DFT results

- In2GaNAs2 (space group I-4m2): DFT-r2SCAN ρ 5.892 g/cm³, average nearest-neighbor distance ⟨dNN⟩ 2.344 angstrom, unit cell dimension a 3.962 angstrom, lattice parameter c 16.64 angstrom, mean distance between the nitrogen site and the 4 closest atoms 2.257 angstrom
- trigonal HfPtS2Se2 (space group P3m1, No. 156): r2SCAN+D3(BJ) ρ 7.500 g/cm³, average nearest-neighbor distance ⟨dNN⟩ 2.509 angstrom, unit cell dimension a 3.652 angstrom, lattice parameter c 11.42 angstrom, mean distance between the hafnium site and the 6 closest atoms 2.596 angstrom
- orthorhombic Co2CuPtTi2W2 (space group Fmmm, No. 69): DFT-r2SCAN ρ 12.79 g/cm³, average nearest-neighbor distance ⟨dNN⟩ 2.629 angstrom, unit cell dimension a 7.211 angstrom, cell length b 7.657 angstrom, lattice parameter c 7.902 angstrom, average distance from Pt to its 12 nearest neighbors 2.685 angstrom
- monoclinic BiLi2Te4Y (space group P2/m, No. 10): DFT-r2SCAN ρ 5.778 g/cm³, average nearest-neighbor distance ⟨dNN⟩ 3.071 angstrom, unit cell dimension a 7.537 angstrom, cell length b 4.376 angstrom, lattice parameter c 7.610 angstrom, β (conventional cell) 109.7 °